GaAlNP [No. 156], +1.5% [0001] uniaxial strain / HSE06 hybrid DFT / volume per atom: 15.6 Å3/atom